DFT results

ZnO (P63mc) with Pb on 1.39% of the Zn sites (5.9×10²⁰ cm⁻³) (periodic array of neutral dopants, at the undoped r2SCAN lattice, no spin-orbit coupling) was studied in TASK on r2SCAN geometries (remark: not checked against measurements), where its energy shift on doping of the lowest component of the split conduction band minimum equals -1.581 eV, its fraction of conduction-band-edge spectral weight in the lowest of the split levels equals 16 %, its shift of the second-lowest split CBM level upon doping equals 0.209 eV and its spectral weight of the second-lowest CBM-derived level equals 83 %.